Simulation summary

At the r2SCAN with a full core hole level, an O atom (neighbours In at 2.10 Å (which has 5 O), In at 2.22 Å (6 O), In at 2.24 Å (5 O), In at 2.39 Å (6 O)) in non-crystalline InGaZnO4 (defect-free, quenched sample 2, 1 eV broadening, energy scale calibrated to ZnO's measured peak) (remark: such values missed their lab check; a learned potential made the glass) shows an onset energy of the oxygen K-edge NEXAFS spectrum at the 0.25 Mb level of 531.65 eV, a center of gravity of the O K-edge absorption from 528 to 548 eV of 538.00 eV, a location of the 1st of 4 maxima in the O K-edge absorption cross-section of 533.2 eV, an absorption peak position E_peak at the O K edge (peak 2 of 4) of 537.6 eV, an O K-edge XAS peak energy E_peak (3rd of 4) of 539.7 eV and an energy of the 4th of 4 peaks in the oxygen K-edge X-ray absorption spectrum of 546.4 eV.